Compound  Space group  Case  Method  Remark  Result  expt.
cubic MnAl  Pm-3m  Ag_Al defect, 1 in 16  r2SCAN  -  lattice constant a 3.048 Å; mean distance from the doped site to its 8 nearest neighbours 2.703 Å; change in volume per atom 1.636 %  -
orthorhombic Sc2BiSbO8  Immm  -  HSE06  -  calculated band gap 2.34 eV  -
tetragonal Pd4Zn2SnGe  P4/mmm  Li_Zn defect (8-fold site), 1 in 8  PET-OMat-S (machine-learned potential)  -  substitution energy -0.65 eV  -
monoclinic Mg4Hg6Te3S5Se2  C2  -  HSE06  -  density 5.914 g/cm³; mean distance to the nearest neighbour 2.571 Å; lattice constant a 6.113 Å; lattice constant b 30.14 Å; lattice constant c 6.100 Å; β of the conventional cell 89.99 °  -
monoclinic Pt2Ag  P21/m  (001) surface plane, 8.3 Å film  mBEEF  doubtful: it includes the strain energy of another functional's geometry  surface energy 1.30 J/m2  -
orthorhombic Ag2TeS  Cmc21  (100) surface plane, 6.7 Å film  PBEsol  -  ionization potential 4.80 eV  -
orthorhombic Mg3Cd4ZnO8  Pmm2  neutral V_Cd defect (site 2 of 3), 32-atom cell, from the pure elements  N12  doubtful: it includes the strain energy of another functional's geometry  formation energy 3.42 eV  -
monoclinic Ni3CoPt2  Pm  -  r2SCAN  -  formation energy -0.08 eV/atom  -
CaMnFeGe2  I-4m2  (100) surface, 3.9 Å film  PBEsol  -  surface energy 1.51 J/m2  -
tetragonal YRh2GaSi  P4/nmm  Hf_Y defect, 1 in 8  HSE06  -  density of states within about 0.4 eV of the Fermi level 0.327 states/eV per atom  -
orthorhombic Pd7CuP2  Fmmm  Fe_Pd defect (12-fold site), 1 in 21  PBEsol  doubtful: it relaxed to a cell whose proportions differ from the given one's by over 8%  density of states within about 0.4 eV of the Fermi level 0.541 states/eV per atom; spin polarisation near the Fermi level -15.00 %; net spin moment of the cell 3.227 μB; largest spin moment on one atom 3.100 μB  -
monoclinic Mn4CuO8  C2/m  (100) surface plane, 7.6 Å film  r2SCAN  -  largest spin moment on one atom 4.029 μB  -
orthorhombic Zn2SnO4  Cmmm  (110) surface plane, 14.4 Å film  SCAN+rVV10  -  electron affinity 4.86 eV  Zn2SnO4 (Fd-3m): electron affinity 4.33 eV
monoclinic TiNbSi4  C2/m  (110) surface plane, 10.2 Å film  rVV10  -  density of states within about 0.2 eV of the Fermi level 0.491 states/eV per atom  -
cubic TiNiSb  F-43m  -  PBEsol  -  formation energy -0.54 eV/atom  -
monoclinic RbO2F2  C2/m  (100) surface plane, 6.7 Å film  HSEsol  -  density of states within about 0.2 eV of the Fermi level 0.166 states/eV per atom  -